With r2SCAN+rVV10, we obtain for a gain peak (mostly the umbrella of CH3 bonded to Si) in the infrared difference spectrum (after less before, reacting groups only, field normal to the surface, 20 cm-1 line width) of the step SiMe3(NMe2) → SiMe3* + NMe2* on clean (-111) facet of m-ZrO2 (slab model with a cell area of 1.3 nm²) (remark: not checked against measurements; the product may have lower forms) a ΔIIR gained per cell (equal-height single line) of 13 km/mol.

Calculations on a gain peak (mostly the Si-H stretch of SiH bonded to three Si; the lower in wavenumber of 2 such) in the infrared difference spectrum (after less before, reacting groups only, field normal to the surface, 20 cm-1 line width) of the step Si-H* + Mo(NtBu)2(NMe2)2 → Si-Mo(NtBu)2(NMe2)* + HNMe2 on hydrogen-terminated silicon (100)-(2×1) with one hydrogen atom at each end of every dimer (slab model with a cell area of 1.2 nm²) with r2SCAN+rVV10 (remark: not checked against measurements; the product may have lower forms) yield a ΔIIR gained per cell (equal-height single line) of 12 km/mol.

Calculations on a gain peak (mostly the O-H stretch of hydrogen-bonded OH bonded to Si) in the infrared difference spectrum (after less before, reacting groups only, field normal to the surface, 20 cm-1 line width) of the step O-H* + SiMe3(NEt2) → O-SiMe2(NEt2)* + CH4 on α-cristobalite SiO2(101) with 4.9 single silanols per nm² (1.6 nm² cell) with r2SCAN+rVV10 (remark: not checked against measurements; the product may have lower forms) yield a ΔIIR gained per cell (equal-height single line) of 1100 km/mol.

With r2SCAN+rVV10, we obtain for a gain peak (mostly the symmetric Ge-H stretch of GeH3 bonded to Si) in the infrared difference spectrum (after less before, reacting groups only, field normal to the surface, 20 cm-1 line width) of the step Ge2H6(g) → GeH3* + GeH3* (at the two atoms of one dimer (bare Si and bare Si)) on 2×1 Si0.5Ge0.5(001) with an adlayer of hydrogen everywhere but the reacting site (slab model with a cell area of 2.5 nm²) (remark: not checked against measurements; the product may have lower forms) a ΔIIR gained per cell (equal-height single line) of 55 km/mol.